Computed values

When ZnAgTlF6 (P-31c) is calculated with r²SCAN, the energy separation between the two highest valence bands is 0.00 eV.

When Ca2SrF6 (I4/mmm) is calculated with r²SCAN, the energy separation between the two highest valence bands is 0.00 eV.

We ran r²SCAN on Cs4PdGe2O7 (P-1) and found that its energy separation between the two highest valence bands is 0.05 eV.

We ran r²SCAN on MoTi3Bi6O18 (P1) and found that its energy separation between the two highest valence bands is 0.01 eV.

When C6H10N4 (P21/c) is calculated with r2SCAN+rVV10, the energy separation between the two highest valence bands is 0.00 eV.

When Cs2Be2S3 (C2/c) is calculated with r2SCAN+rVV10, the energy separation between the two highest valence bands is 0.03 eV.

We ran r2SCAN+rVV10 on C9H10N2O4S (P21) and found that its energy separation between the two highest valence bands is 0.00 eV.

When OsLi3H7 (Cm) is calculated with r²SCAN, the energy separation between the two highest valence bands is 0.06 eV.

We ran r²SCAN on Mg3AlSb3 (Pnma) and found that its energy separation between the two highest valence bands is 0.04 eV.

We ran r²SCAN on ReBa2RbO6 (P21/c) and found that its energy separation between the two highest valence bands is 0.00 eV.

When C7H6CuIN4 (C2) is calculated with r2SCAN+rVV10, the energy separation between the two highest valence bands is 0.01 eV.

When Ca5P4 (Cmce) is calculated with r²SCAN, the energy separation between the two highest valence bands is 0.30 eV.

We ran r2SCAN+rVV10 on AuCsSe3 (C2/c) and found that its energy separation between the two highest valence bands is 0.10 eV.

We ran r2SCAN+rVV10 on luzonite-type Ga3InAs4 and found that its energy separation between the two highest valence bands is 0.00 eV.

We ran r2SCAN+rVV10 on Ag4BiF7 (C2/m) and found that its energy separation between the two highest valence bands is 0.00 eV.

We ran r2SCAN+rVV10 on TmSrCsBr6 (P312) and found that its energy separation between the two highest valence bands is 0.00 eV.

We ran r²SCAN on Li2CdGeO4 (Pmn21) and found that its energy separation between the two highest valence bands is 0.00 eV.

We ran r²SCAN on SnGeO3 (R-3) and found that its energy separation between the two highest valence bands is 0.82 eV.

We ran r2SCAN+rVV10 on C10H24Br6Ga2P2 (P-1) and found that its energy separation between the two highest valence bands is 0.04 eV.

We ran r2SCAN+rVV10 on InYGeS4 (P21) and found that its energy separation between the two highest valence bands is 0.07 eV.

We ran r2SCAN+rVV10 on InCs3Br6 (P42/m) and found that its energy separation between the two highest valence bands is 0.00 eV.

We ran r2SCAN+rVV10 on Cs2Ag2HgCl6 (R-3m) and found that its energy separation between the two highest valence bands is 0.00 eV.

We ran r²SCAN on PtFr2F6 (P-3m1) and found that its energy separation between the two highest valence bands is 0.00 eV.

We ran r²SCAN on CoAgS2 (P63/mmc) and found that its energy separation between the two highest valence bands is 0.00 eV.